Computed values

1. tetragonal Sr₂IBr₃ (space group P4̄m2): PBEsol lowest optical phonon at the zone centre (negative if imaginary) 26.34 cm⁻¹
2. TaPdGe2 (space group P4/nmm): HSE06 density of states within about 0.2 eV of the Fermi level 0.431 states/eV per atom, shear modulus (Hill average) 76.14 GPa, Young's modulus (Hill average) 198.4 GPa, elastic constant C11 255.7 GPa, elastic constant C12 142.4 GPa, elastic constant C13 116.6 GPa
3. tetragonal Zn-Rh-Ni compound Zn₄RhNi (space group I4/mmm): AM05 (remark: doubtful: it includes the strain energy of another functional's geometry) formation energy -0.09 eV/atom
4. orthorhombic Ta-V-Ga compound TaVGa (space group Imma): r2SCAN+SOC formation energy -0.28 eV/atom
5. orthorhombic zirconium tungsten silicide (Zr₂WSi₆) (space group C222), constrained to the Ta₂WSi₆ lattice: r²SCAN lowest optical phonon at the zone centre (negative if imaginary) 117.3 cm⁻¹
6. monoclinic Ta-Cr-Mn-Co compound Ta₂CrMn₂Co (space group C2/m): HSE06 bulk modulus 266 GPa
7. hexagonal Ni-Cu-Sn compound Ni₃CuSn₂ (space group P6/mmm): rSCAN density of states within about 0.2 eV of the Fermi level 0.479 states/eV per atom
8. monoclinic Cd₅SnS₂Te₄ (space group Cm): PBEsol (remark: without LO-TO splitting) highest zone-center phonon frequency 194 cm-1
9. In4NAs3 (space group P3m1), at 4.5 GPa: GFN1-xTB (tight binding) (remark: without LO-TO splitting) highest zone-center phonon frequency 446 cm-1
10. ZrPd2Sn (space group P63/mmc): r²SCAN density of states within about 0.2 eV of the Fermi level 0.603 states/eV per atom
11. monoclinic Zn-Pt compound ZnPt₅ (space group C2/m): r2SCAN+SOC (remark: doubtful: it includes the strain energy of another functional's geometry) formation energy -0.20 eV/atom
12. cubic Mn-Co-Al compound Mn₂CoAl (space group F4̄3m), -3% equibiaxial strain in (110): r²SCAN (remark: doubtful: the run may have ended in a false, metastable or unconverged electronic or spin state; without LO-TO splitting) highest zone-center phonon frequency 386 cm-1
13. Rh3Pd (space group I4/mmm): PBEsol resistivity times mean free path, ρλ (in the basal plane) 4.139 10⁻¹⁶ Ω m², resistivity times mean free path, ρλ (along c) 5.644 10⁻¹⁶ Ω m²
14. tetragonal Al₂MgGeN₄ (space group I4̄2m): PET-MAD-S 1.6 (machine-learned potential) lowest optical phonon at the zone centre (negative if imaginary) 292.2 cm⁻¹
15. tetragonal Ta-Rh-Ru compound Ta₂RhRu (space group P4/mmm): HSE06 calculated band gap 0.00 eV
16. B2 AlPd: optB88-vdW volume 14.7 Å³/atom
17. tetragonal cesium zinc bismuth arsenide (CsZn₄BiAs₂) (space group P4/mmm), at 0.5 GPa: r²SCAN lattice constant a 4.251 Å, lattice constant c 11.08 Å, density 6.249 g/cm³, mean distance to the nearest neighbour 2.713 Å, shortest distance from Cs to its first shell of neighbours 3.788 Å, longest distance from Cs to its first shell of neighbours 4.251 Å
18. rhombohedral GaSrB₂O₆ (space group R3̄), +1% biaxial (0001) strain at constant perpendicular cell length: optB88-vdW calculated band gap 0.00 eV
19. rhombohedral cesium potassium bismuth fluoride (CsK₂BiF₆) (space group R3): HSE06 calculated smallest direct gap 6.269 eV
20. chalcopyrite CuBTe₂: LDA hole mass (harmonic mean over directions) 0.215 m_e, shear modulus (Hill average) 49.23 GPa, Young's modulus (Hill average) 124.3 GPa, elastic constant C11 134.5 GPa, elastic constant C12 63.53 GPa
21. orthorhombic Cu₂Ca₂SbAs (space group Imma): PBEsol density of states within about 0.4 eV of the Fermi level 0.150 states/eV per atom, shear modulus (Hill average) 37.10 GPa, Young's modulus (Hill average) 92.97 GPa, highest zone-centre vibration of the computed cell 228.0 cm⁻¹, energy of mixing from CaCuAs and CaCuSb in the P4/nmm structure 11.24 meV/atom, Poisson's ratio (Hill average) 0.253
22. rhombohedral Sn₂Ge₃SeTe₄ (space group R3m), -2.4% biaxial (112̄0) strain at constant perpendicular cell length: rVV10 (remark: without LO-TO splitting) highest zone-center phonon frequency 167 cm-1
23. trigonal Sn₂S₃Te (space group P3̄m1), +0.5% equibiaxial strain in (0001): rVV10 energy relative to the unstrained cell 0.410 meV/atom, mean in-plane stress, positive in tension 0.495 GPa
24. B4PAsSb2 (space group Amm2), +0.75% biaxial strain in the (010) plane: PBEsol energy relative to the unstrained cell 1.609 meV/atom, mean in-plane stress, positive in tension 2.311 GPa
25. trigonal Bi₂STeF₂ (space group P3m1): r2SCAN+rVV10 mean electron effective mass 0.43 m_e
26. tetragonal strontium aluminum telluride (SrAl₂Te₄) (space group P4/nbm), -2% equibiaxial strain in (110): r²SCAN (remark: without LO-TO splitting) highest zone-center phonon frequency 374 cm-1
27. InAlPSb (space group P2221): r²SCAN formation energy -0.33 eV/atom
28. orthorhombic Ti-Co-Mo compound TiCoMo (space group Imma): LDA density of states within about 0.2 eV of the Fermi level 1.389 states/eV per atom
29. AgCu2AuSn2 (space group I4mm), +5.4% shear strain between [110] and [001]: PBEsol+D3 density of states within about 0.2 eV of the Fermi level 0.315 states/eV per atom
30. tetragonal FePdOTe (space group P4/nmm), -1% [110] uniaxial strain: r²SCAN (remark: doubtful: it relaxed to a cell whose proportions differ from the given one's by over 8%) density of states within about 0.2 eV of the Fermi level 0.434 states/eV per atom, spin polarisation near the Fermi level -30.49 %, largest spin moment on one atom 3.720 μB, energy relative to the unstrained cell 1.232 meV/atom, uniaxial stress, positive in tension -2.262 GPa
31. rhombohedral Pb₃SnS₃Se (space group R3m): HSE06 calculated band gap 0.55 eV
32. rhombohedral TeSO₆ (space group R3̄), constrained to the TeSeO₆ lattice: r²SCAN (remark: doubtful) static dielectric constant 33.6